Calculations on the coincidence interface of Al3Sc(111) with Ta-terminated WC-type TaN(0001) (matched at 1:4 surface cells, rotated by 0°, TaN strained by -1.6% and -1.6%) with r2SCAN (remark: not checked against measurements; an idealized interface) yield a cleavage energy within the Al<sub>3</sub>Sc, with the interfacial Al<sub>3</sub>Sc layer remaining attached of 2.73 J m⁻².